{"formula": "monoclinic YScSi2O7", "sg": "C2/m", "case": "neutral Va_O (site 5 of 5), 44-atom cell", "xc": "r²SCAN", "mean outward relaxation of the nearest neighbours around the defect [Å]": -0.224, "greatest distance moved by any host atom [Å]": 0.224}
{"formula": "Cu2ZnSnS4", "sg": "I-42m", "case": "neutral Zn-on-Cu antisite, 32-atom cell", "xc": "r²SCAN", "mean outward relaxation of the nearest neighbours around the defect [Å]": 0.036, "greatest distance moved by any host atom [Å]": 0.057}
{"formula": "orthorhombic Ga4PAs3", "sg": "Pmm2", "case": "neutral Va_As (site 2 of 2), 32-atom cell", "xc": "PBEsol", "mean outward relaxation of the nearest neighbours around the defect [Å]": -0.211, "greatest distance moved by any host atom [Å]": 0.508}
{"formula": "monoclinic Sn3Ge3N8", "sg": "Pm", "case": "neutral Va_Sn (site 1 of 3), 28-atom cell", "xc": "PBE", "mean outward relaxation of the nearest neighbours around the defect [Å]": 0.047, "greatest distance moved by any host atom [Å]": 0.435}
{"formula": "orthorhombic Hf2SnGeO8", "sg": "Immm", "case": "neutral Va_O (next to 1 Ge, 1 Hf and 1 Sn), 36-atom cell", "xc": "r²SCAN", "mean outward relaxation of the nearest neighbours around the defect [Å]": 0.002, "greatest distance moved by any host atom [Å]": 0.624}
{"formula": "monoclinic InCu7O4", "sg": "C2/m", "case": "neutral In_Cu (site 2 of 4), 36-atom cell", "xc": "r²SCAN", "mean outward relaxation of the nearest neighbours around the defect [Å]": 0.761, "greatest distance moved by any host atom [Å]": 1.646}
{"formula": "Ir2PtPdSi4", "sg": "Pm", "case": "neutral Pt vacancy, 32-atom cell", "xc": "PBEsol", "mean outward relaxation of the nearest neighbours around the defect [Å]": -0.074, "greatest distance moved by any host atom [Å]": 0.247}
{"formula": "hexagonal Ac3In", "sg": "P6_3/mmc", "case": "neutral Va_In, 24-atom cell", "xc": "r²SCAN", "mean outward relaxation of the nearest neighbours around the defect [Å]": 0.064, "greatest distance moved by any host atom [Å]": 0.139}
{"formula": "rhombohedral GeSb2Se2Te2", "sg": "R3m", "case": "neutral Va_Sb (next to 6 Se), 28-atom cell", "xc": "rev-vdW-DF2", "mean outward relaxation of the nearest neighbours around the defect [Å]": 0.047, "greatest distance moved by any host atom [Å]": 0.359}
{"formula": "PtMoO4", "sg": "Cmmm", "case": "neutral Mo-on-Pt antisite, 24-atom cell", "xc": "PBEsol", "mean outward relaxation of the nearest neighbours around the defect [Å]": -0.069, "greatest distance moved by any host atom [Å]": 0.082}
{"formula": "cubic Pa3Sb4", "sg": "I-43d", "case": "neutral Va_Sb, 28-atom cell", "xc": "r²SCAN", "mean outward relaxation of the nearest neighbours around the defect [Å]": 0.036, "greatest distance moved by any host atom [Å]": 0.340}
{"formula": "monoclinic In3GaPAs3", "sg": "Pm", "case": "neutral Ga_As (site 3 of 3), 32-atom cell", "xc": "PBE", "mean outward relaxation of the nearest neighbours around the defect [Å]": 0.001, "greatest distance moved by any host atom [Å]": 0.217}
{"formula": "trigonal Ta6CN2", "sg": "P312", "case": "neutral Va_Ta, 27-atom cell", "xc": "PBEsol", "mean outward relaxation of the nearest neighbours around the defect [Å]": 0.013, "greatest distance moved by any host atom [Å]": 0.155}
{"formula": "rhombohedral LiPF6", "sg": "R-3", "case": "neutral Va_F, under +3% of biaxial strain in the (0001) plane (on the ordered crystal's own axes), 32-atom cell", "xc": "PBE", "mean outward relaxation of the nearest neighbours around the defect [Å]": -0.043, "greatest distance moved by any host atom [Å]": 0.228}
{"formula": "Ti2SiGe", "sg": "Pmmm", "case": "neutral Ge vacancy, 32-atom cell", "xc": "PBE", "mean outward relaxation of the nearest neighbours around the defect [Å]": -0.042, "greatest distance moved by any host atom [Å]": 0.100}
{"formula": "rhombohedral La2NiZnO6", "sg": "R-3", "case": "neutral La_Ni, 40-atom cell", "xc": "PBEsol", "mean outward relaxation of the nearest neighbours around the defect [Å]": 0.277, "greatest distance moved by any host atom [Å]": 0.542}
{"formula": "Zn2GaAl3O8", "sg": "R-3m", "case": "neutral Zn-on-Al antisite, 28-atom cell", "xc": "PBE", "mean outward relaxation of the nearest neighbours around the defect [Å]": 0.105, "greatest distance moved by any host atom [Å]": 0.115}
{"formula": "trigonal SnGe", "sg": "P3m1", "case": "neutral Va_Sn (next to 4 Ge), 32-atom cell", "xc": "PBEsol", "mean outward relaxation of the nearest neighbours around the defect [Å]": -0.721, "greatest distance moved by any host atom [Å]": 2.242}
{"formula": "Ga5AlSb6", "sg": "P2", "case": "neutral Al-on-Sb antisite (next to 1 Al and 3 Ga), 24-atom cell", "xc": "PBEsol", "mean outward relaxation of the nearest neighbours around the defect [Å]": -0.099, "greatest distance moved by any host atom [Å]": 0.121}
{"formula": "trigonal GeBrI", "sg": "P3m1", "case": "neutral Va_I, 27-atom cell", "xc": "rev-vdW-DF2", "mean outward relaxation of the nearest neighbours around the defect [Å]": -0.193, "greatest distance moved by any host atom [Å]": 0.270}
{"formula": "tetragonal InAlSb2", "sg": "P-4m2", "case": "neutral Va_In, 32-atom cell", "xc": "PBEsol", "mean outward relaxation of the nearest neighbours around the defect [Å]": -0.410, "greatest distance moved by any host atom [Å]": 0.470}
{"formula": "wurtzite MgTe", "sg": "P63mc", "case": "neutral Te vacancy, 36-atom cell", "xc": "PBEsol", "mean outward relaxation of the nearest neighbours around the defect [Å]": -0.390, "greatest distance moved by any host atom [Å]": 0.572}
{"formula": "In3GaPSb3", "sg": "Pmm2", "case": "neutral Ga-on-Sb antisite (site 2 of 3), 32-atom cell", "xc": "PBEsol", "mean outward relaxation of the nearest neighbours around the defect [Å]": -0.167, "greatest distance moved by any host atom [Å]": 0.190}
{"formula": "tetragonal CsPbBr3", "sg": "I4/mcm", "case": "neutral Va_Br (6-fold site), 30-atom cell", "xc": "LDA", "mean outward relaxation of the nearest neighbours around the defect [Å]": -0.158, "greatest distance moved by any host atom [Å]": 0.170}
{"formula": "Ni4InSb", "sg": "P-6m2", "case": "neutral In-on-Sb antisite, 36-atom cell", "xc": "PBE", "mean outward relaxation of the nearest neighbours around the defect [Å]": 0.031, "greatest distance moved by any host atom [Å]": 0.079}
{"formula": "GaAlInN3", "sg": "P3m1", "case": "neutral Ga vacancy, 24-atom cell", "xc": "PBEsol", "mean outward relaxation of the nearest neighbours around the defect [Å]": 0.116, "greatest distance moved by any host atom [Å]": 0.128}
{"formula": "cubic Co3NiSi8", "sg": "Pm-3m", "case": "neutral Si_Co, 24-atom cell", "xc": "r²SCAN", "mean outward relaxation of the nearest neighbours around the defect [Å]": 0.131, "greatest distance moved by any host atom [Å]": 0.131}
{"formula": "rhombohedral Ge3Si11", "sg": "R3m", "case": "neutral Va_Si (site 7 of 11), 42-atom cell", "xc": "PBEsol", "mean outward relaxation of the nearest neighbours around the defect [Å]": -0.378, "greatest distance moved by any host atom [Å]": 0.411}
{"formula": "trigonal W2SSe3", "sg": "P3m1", "case": "neutral Va_Se (site 1 of 3), 24-atom cell", "xc": "rev-vdW-DF2", "mean outward relaxation of the nearest neighbours around the defect [Å]": -0.066, "greatest distance moved by any host atom [Å]": 0.080}
{"formula": "LiFeP", "sg": "P4/nmm", "case": "neutral Fe-on-Li antisite, 24-atom cell", "xc": "PBEsol", "mean outward relaxation of the nearest neighbours around the defect [Å]": -0.023, "greatest distance moved by any host atom [Å]": 0.086}
{"formula": "rhombohedral Ti2Mo2C3", "sg": "R3m", "case": "neutral Va_Ti (site 2 of 2), 28-atom cell", "xc": "PBEsol", "mean outward relaxation of the nearest neighbours around the defect [Å]": -0.047, "greatest distance moved by any host atom [Å]": 0.094}
{"formula": "CuAu-ordered AlGaAs2", "sg": "P-4m2", "case": "neutral As vacancy, 32-atom cell", "xc": "PBE", "mean outward relaxation of the nearest neighbours around the defect [Å]": -0.209, "greatest distance moved by any host atom [Å]": 0.383}